Simulation summary

r2SCAN+D3(BJ) predicts that monoclinic Sb2O3 (space group P21/m, no. 11) has a mean distance from the Sb site to its 3 nearest neighbours of 1.988 Å.